DFT results

SnGe in P63/mmc, at 6 GPa by PET-MAD-S 1.6 (machine-learned potential) -> enthalpy relative to the Pmma phase 110.1 meV/atom